We ran HSE06 hybrid DFT on near-interfacial V_O defect with one N atom added, a-Al2O3 on a-In3GaZn2O8 (6.7 Å deep in a-In3GaZn2O8, measured from interface 2) (remark: one site in one model) and found that its integrated spin density in charge state +4 is 1 Bohr magnetons, its nearest-neighbor distance of the N atom, to O, charge state +4 is 1.279 angstrom, its Q(N) from IAO analysis, charge state +4 is 0.12 e and its Hirshfeld spin population of the most spin-polarized atom, N, charge state +4 is 0.54 Bohr magnetons. When the surface reaction chain-C6(ads) → CCCC(ads) + C2(ads) on the (111) surface of NiSi terminated by Ni and Si (chain-C6: a chain of bare carbon atoms) is calculated with rev-vdW-DF2 (remark: the saddle has no imaginary mode on a rigid slab; the barrier may be too low, as DFT didn't follow the whole path), the dTS(C–C) of the breaking bond is 2.31 angstrom, the q_Bader(ads) at the TS is -4.84 e and the zero-point energy correction to the forward activation energy is -0.09 eV. When a Cl atom (bonded to 3 Ru of the surface; one of 2 alike) of reacted InCl3 (split into ClIn (on Ru) and 2 × Cl (on Ru)) on bare Ru(0001) (coverage 0.99 per nm²) is calculated with PBEsol ΔSCF on r2SCAN+rVV10 geometries (remark: not checked against measurements; other products may be lower), the chemical shift of the chlorine 2p3/2 binding energy relative to chlorine bonded to indium in InCl3 vapour, corrected by adding the work function of the adsorbate-free surface is -1.82 eV. When the aqueous oxidation of the Si-Si bond of SiH(OSiH3)2-SiH3 (a cluster model of silicon's native oxide) by HO2⁻ (3 more waters included explicitly, 1 mol dm⁻³ etchant, oxidation proceeds stepwise) is calculated with PBE0-D3(BJ)/SMD//B3LYP-D4 (remark: this method missed its lab check; the change with temperature is unreliable), the per-bond log10 TST rate (rate in s⁻¹) for 1 M etchant at T = 80 °C is 7.4. When the reaction LuF(g) → Lu(g) + F(g) is calculated with PBE0-D3(BJ)//ωB97X-D3(BJ) (remark: not checked against measurements; includes a large, rough spin-orbit shift; an atom's spin-orbit lowering may be too small), the energy required to break the bond at T = 0 K is 7.16 eV. We ran r2SCAN with semicore states on an In atom (bonded to 5 O at 2.08 to 2.24 Å) in indium zinc oxide (amorphous, 1 In per 1 Zn) (pristine structure from quench run 3) (remark: such values missed their lab check, which had only other elements; a learned potential made the glass) and found that its C_Q(¹¹⁵In) is 320 MHz. We ran DD-PBE0 on HSE06 geometries on a Ga antisite on the N site in GaN (charge -1, spin 1/2, about Cs symmetry, nucleus: Ga with 3 N at 1.93 to 1.96 Å and 1 Ga at 2.26 Å, 2.26 Å from the atom with the most spin) (remark: the isotropic part lacks core polarization) and found that its isotropic hyperfine parameter a(⁶⁹Ga) is 655 MHz and its dipolar hyperfine coupling T(⁶⁹Ga) (A∥ = A_iso + 2T) is 59.6 MHz. When Mo(C6H6)2 adsorbed on clean TiN(100) surface (1.16 nm² supercell, gas pressure 10 Pa) is calculated with transition-state theory on r2SCAN+rVV10 (remark: not checked against measurements; a structure isn't fully relaxed), the log₁₀ of the equilibrium fractional surface coverage of the undissociated molecule at 250 °C, reactions excluded is -4.1. When an ordered monolayer of the thiol C11H24S (R-SH → RS* + ½ H2, R = undecyl) on clean W(110) (4.72 × 10¹⁴ molecules/cm², 1 per cell) is calculated with rev-vdW-DF2 (remark: this kind of calculation missed its lab check), the d_SAM (top uncoated-surface atom to top adsorbate atom, excl. H) is 13.8 angstrom. When the reaction 31 Ni(CH2CHCH2)Cp(g) + 12 SiCl4(g) + 55 H2(g) → Ni31Si12(s) + 31 CpH(g) + 31 CH3CHCH2(g) + 48 HCl(g) is calculated with RPBE//rev-vdW-DF2 (remark: this method missed its lab check, putting depositions too far uphill), the electronic energy of reaction is -20.81 eV, the reaction Gibbs energy at 200 °C with all gaseous species at partial pressures of 1 bar is -31.84 eV, the reaction Gibbs energy at 300 °C with all gaseous species at partial pressures of 1 bar is -35.18 eV and the reaction Gibbs energy at 400 °C with all gaseous species at partial pressures of 1 bar is -38.28 eV. When H* + SiBr* → Si* + HBr* on Mo(110) is calculated with rev-vdW-DF2 (remark: not checked against measurements), the energy of reaction with all species adsorbed separately is 1.53 eV. We ran ωB97X-D3(BJ) on gaseous HfCl2(OH)2 (name: dichlorodihydroxohafnium) and found that its ZPE correction is 0.738 eV, its harmonic frequency of the softest vibrational mode is 97 cm-1 and its max. harmonic vib. freq. is 4025 cm-1. When *SiCl3F → *SiCl3 + *F on NbSi2(10-12) (Si-terminated) is calculated with harmonic transition-state theory on RPBE//rev-vdW-DF2 (remark: the saddle is mainly another motion than the bond's breaking; the reactant is unbound in this method, so this means little), the base-10 logarithm of the forward reaction rate constant in s⁻¹ at 200 °C is 3.0, the base-10 logarithm of the forward reaction rate constant in s⁻¹ at 300 °C is 4.5 and the base-10 logarithm of the forward reaction rate constant in s⁻¹ at 400 °C is 5.6. When a free-standing (-111) film of 6 cation layers cut from monoclinic (P21/c) Hf0.5Zr0.5O2 (Hf and Zr in alternate planes, bare, doped with 1 Si for Hf per 44 Å² cell, dopants in the outermost cation layer) is calculated with one-shot HSE06 on r2SCAN+rVV10 orbitals and geometries (remark: not checked against measurements), the reaction energy for Si doping from alpha-cristobalite, expelling monoclinic-phase HfO2 is 1.040 eV per Si. When Cd4Pt2Sr [P42/mnm] (crystal structure from r2SCAN) is calculated with r2SCAN + SOC, the average Fermi velocity is 8.26 ×10⁵ m/s. We ran ωB97M-V//ωB97X-D3(BJ) on formation of the Ga(CF3)⁻ product ion from gas-phase Ga(CF3)2⁻ by CF3 loss (remark: not checked against measurements) and found that its reaction energy for dissociation at 0 K is 3.41 eV.